First-principles data

## trigonal MgCd2F6 (P-31m), on the lattice of MgZn2F6
PBEsol results
static ε_r: 9.1

## rhombohedral PtNiGe2Si2 (R-3m), +1.2% uniaxial strain along [0001]
optPBE-vdW results
average DOS within approximately ±0.2 eV of the Fermi level: 0.341 states/eV per atom